compound & case & functional & remark & result \\
\hline
the reaction IrCl(CO)3* + Al* → Ir(CO)3* + AlCl* on Ir(111) & - & harmonic transition-state theory on RPBE//rev-vdW-DF2 & - & log10(k$_{f}$/s⁻¹) at 200 °C, per site at unit coverages 11.8; log10(k$_{f}$/s⁻¹) at 300 °C, per site at unit coverages 12.0; log10(k$_{f}$/s⁻¹) at 400 °C, per site at unit coverages 12.1; log10 of the reverse rate constant in s⁻¹ at 300 °C, per site at unit coverages -5.4 \\
CH$_{3}$CH$_{2}$CH$_{2}$CH$_{2}$(ads) → CH$_{3}$CH$_{2}$CH$_{2}$CH(ads) + H(ads) on the Ru(10-11) surface & - & harmonic transition-state theory on rev-vdW-DF2 & this method missed its lab check on barriers & log10 of the forward rate constant in s⁻¹ at 200 °C 10.2; log10 of the forward rate constant in s⁻¹ at 300 °C 10.7; log10 of the forward rate constant in s⁻¹ at 400 °C 11.1; log10 of the reverse rate constant in s⁻¹ at 300 °C, per site at unit coverages 6.0 \\
SiHF$_{3}$(ads) → SiHF$_{2}$(ads) + F(ads) on the Rh(211) surface & - & harmonic transition-state theory on RPBE//rev-vdW-DF2 & it probably has a faster way to split; DFT didn't follow the whole path; the reactant is unbound in this method, so this means little & log10 of the forward rate constant in s⁻¹ at 200 °C 3.0; log10 of the forward rate constant in s⁻¹ at 300 °C 4.6; log10 of the forward rate constant in s⁻¹ at 400 °C 5.7 \\
cyclo[CH(O)CHCHCHCHCH](ads) + O(ads) → cyclo[CCHCHCH(O)CHCH](ads) + OH(ads) on Mo(110) & - & harmonic transition-state theory on rev-vdW-DF2 & this method missed its lab check on barriers & log10(k$_{f}$/s⁻¹) at 200 °C, per site at unit coverages -4.4; log10(k$_{f}$/s⁻¹) at 300 °C, per site at unit coverages -1.4; log10(k$_{f}$/s⁻¹) at 400 °C, per site at unit coverages 0.7; log10 of the reverse rate constant in s⁻¹ at 300 °C, per site at unit coverages 8.5 \\
reaction Al(MeCp)Cl* → AlCl* + (MeCp)* on Al/Sc-terminated Al3Sc(111) & - & harmonic transition-state theory on RPBE//rev-vdW-DF2 & the saddle is mainly another motion than the bond's breaking & log10 of the forward rate constant in s⁻¹ at 200 °C 8.9; log10 of the forward rate constant in s⁻¹ at 300 °C 9.4; log10 of the forward rate constant in s⁻¹ at 400 °C 9.8; log10 of the reverse rate constant in s⁻¹ at 300 °C, per site at unit coverages 4.9 \\
CH$_{3}$N(C)CH$_{2}$CH(CH$_{3}$)O(ads) → CH$_{3}$N(C)CH$_{2}$CH(CH$_{2}$)O(ads) + H(ads) on the Ni(111) surface & - & harmonic transition-state theory on rev-vdW-DF2 & this method missed its lab check on barriers & log10 of the forward rate constant in s⁻¹ at 200 °C 1.3; log10 of the forward rate constant in s⁻¹ at 300 °C 3.3; log10 of the forward rate constant in s⁻¹ at 400 °C 4.7; log10 of the reverse rate constant in s⁻¹ at 300 °C, per site at unit coverages 7.5 \\
H$_{2}$O_ads + Cl_ads → HCl_ads + OH_ads on the Si termination of hexagonal MoSi$_{2}$(10-11) & - & harmonic transition-state theory on rev-vdW-DF2 & this method missed its lab check on barriers & log10(k$_{f}$/s⁻¹) at 200 °C, per site at unit coverages 8.4; log10(k$_{f}$/s⁻¹) at 300 °C, per site at unit coverages 9.1; log10(k$_{f}$/s⁻¹) at 400 °C, per site at unit coverages 9.5; log10 of the reverse rate constant in s⁻¹ at 300 °C, per site at unit coverages 10.1 \\
the reaction SiHF2* → SiF2* + H* on Si-terminated IrSi(011) (axes b < a < c) & - & harmonic transition-state theory on RPBE//rev-vdW-DF2 & the barrier may be far too high, as the path may not begin at the reactant's lowest pose & log10 of the forward rate constant in s⁻¹ at 200 °C 7.5; log10 of the forward rate constant in s⁻¹ at 300 °C 8.3; log10 of the forward rate constant in s⁻¹ at 400 °C 8.9; log10 of the reverse rate constant in s⁻¹ at 300 °C, per site at unit coverages 6.2 \\
Ti(C$_{2}$H$_{5}$)F$_{3}$* + H* -> TiF$_{3}$* + C$_{2}$H$_{6}$* step on the Al-terminated Al$_{3}$Ti(110) slab & - & harmonic transition-state theory on rev-vdW-DF2 & this method missed its lab check on barriers & log10(k$_{f}$/s⁻¹) at 200 °C, per site at unit coverages 5.4; log10(k$_{f}$/s⁻¹) at 300 °C, per site at unit coverages 6.9; log10(k$_{f}$/s⁻¹) at 400 °C, per site at unit coverages 7.9; log10 of the reverse rate constant in s⁻¹ at 300 °C, per site at unit coverages 5.7 \\
conversion of (acac)Al(CH$_{3}$CH(CH$_{2}$)CH$_{3}$)2* to (acac)Al(CH$_{3}$CH(CH$_{2}$)CH$_{3}$)* plus CH$_{3}$CH(CH$_{2}$)CH$_{3}$* on CoAl(110) terminated by both Al and Co atoms & acac: acetylacetonate & harmonic transition-state theory on r²SCAN+rVV10//rev-vdW-DF2 & the same calculation in rev-vdW-DF2 missed its lab check on barriers; the program warned about an electronic state; an earlier saddle may be higher; the slab's lower magnetic state isn't used & log10 of the forward rate constant in s⁻¹ at 200 °C 5.3; log10 of the forward rate constant in s⁻¹ at 300 °C 6.6; log10 of the forward rate constant in s⁻¹ at 400 °C 7.5; log10 of the reverse rate constant in s⁻¹ at 300 °C, per site at unit coverages -2.0; base-10 logarithm of the reactive sticking coefficient at 300 °C 0.0 \\